First-principles data

Task: estimate the DFT-PBEsol result for P on Si's site in RhSi (space group Pnma) (remark: not checked against measurements).
Answer: relative formation energy of P (most stable site = 0) under extreme Rh-rich conditions, at which a native defect forms at no energy cost 0.00 eV, relative formation energy of P (most stable site = 0) under extreme Si-rich conditions, at which a native defect forms at no energy cost 0.00 eV and formation energy relative to the most stable P site, at the midpoint of the chemical potential range 0.00 eV

Task: estimate the DFT-PBEsol result for phosphorus on a lattice site in cubic Rh (space group Fm3̄m) (remark: not checked against measurements).
Answer: defect formation energy relative to the lowest-energy P site 0.00 eV

Task: estimate the RPBE result for interstitial P in Au (space group Fm-3m) (remark: not checked against measurements; may not be converged with the cell's size).
Answer: defect formation energy relative to the lowest-energy P site 0.60 eV

Q: What does DFT-PBEsol give for an interstitial phosphorus atom in cubic AlRu (space group Pm3̄m) (remark: not checked against measurements; a host atom left its site as it relaxed; may not be converged with the cell's size)?
A: The relative formation energy of P (most stable site = 0) under extreme Ru-rich conditions, at which a native defect forms at no energy cost is 4.79 eV, the relative formation energy of P (most stable site = 0) under extreme Al-rich conditions, at which a native defect forms at no energy cost is 3.65 eV and the formation energy relative to the most stable P site, at the midpoint of the chemical potential range is 4.22 eV.

Task: estimate the RPBE result for an interstitial phosphorus atom in cubic Ir (space group Fm3̄m) (remark: not checked against measurements).
Answer: defect formation energy relative to the lowest-energy P site 1.76 eV

Task: estimate the DFT-PBEsol result for phosphorus on the silicon site in orthorhombic TiSi₂ (space group Fddd) (cell axes in order of increasing length a, b, c) (remark: not checked against measurements).
Answer: relative formation energy of P (most stable site = 0) under extreme Ti-rich conditions, at which a native defect forms at no energy cost 0.00 eV, relative formation energy of P (most stable site = 0) under extreme Si-rich conditions, at which a native defect forms at no energy cost 0.00 eV and formation energy relative to the most stable P site, at the midpoint of the chemical potential range 0.00 eV

Q: What does DFT-PBEsol give for an interstitial phosphorus atom in cubic AlNi (space group Pm3̄m) (remark: not checked against measurements; may not be converged with the cell's size; may depend on the cell's size)?
A: The relative formation energy of P (most stable site = 0) under extreme Ni-rich conditions, at which a native defect forms at no energy cost is 4.20 eV, the relative formation energy of P (most stable site = 0) under extreme Al-rich conditions, at which a native defect forms at no energy cost is 3.20 eV and the formation energy relative to the most stable P site, at the midpoint of the chemical potential range is 3.70 eV.